ordered W₀.₅Mo₀.₅Si₂ in Cmme
functional: DFT (r2SCAN)
DOS near EF (about ±0.4 eV): 0.092 states/eV per atom

Ga4AlN3P2 in R3m, Si substituting for N (next to 1 Al and 3 Ga), 16.7% Si
functional: DFT-PBEsol
DOS near EF (about ±0.4 eV): 0.098 states/eV per atom

SnGe₂ in Cm
functional: DFT-PBEsol
DOS near EF (about ±0.4 eV): 0.092 states/eV per atom

Ti₂CuAl in Pmmm, point defect Ti_Al⁰, 32-atom cell
functional: DFT-PBE
DOS near EF (about ±0.4 eV): 0.975 states/eV per atom

Si₃C in R3̄m
functional: SCAN
DOS near EF (about ±0.4 eV): 0.136 states/eV per atom

AuAg₃In in Cm
functional: PW91
DOS near EF (about ±0.4 eV): 0.287 states/eV per atom

Li₆CuAl in P6̄m2, point defect Ag_Li (site 1 of 2), 16.7% Ag
functional: MS2
DOS near EF (about ±0.4 eV): 0.335 states/eV per atom

LiLaSnP₂ in Pmmm
functional: DFT-PBEsol
DOS near EF (about ±0.4 eV): 0.326 states/eV per atom

Au₂CuSn₃ in P3̄m1, point defect Pb_Sn (site 1 of 3), 1 in 18
functional: DFT-PBE
DOS near EF (about ±0.4 eV): 0.325 states/eV per atom

MgGaAl₁₄ in R3̄m
functional: DFT-PBEsol
DOS near EF (about ±0.4 eV): 0.368 states/eV per atom

Ag₅Hg in P3m1
functional: DFT-PBE
DOS near EF (about ±0.4 eV): 0.272 states/eV per atom

PtPd₂NiSi₄ in P4mm, point defect Sb_Si (next to 4 Ni, 1 Pd, 1 Pt and 4 Si), under -2.4% of biaxial strain in the (001) plane, 25% Sb
functional: DFT (LDA)
DOS near EF (about ±0.4 eV): 0.389 states/eV per atom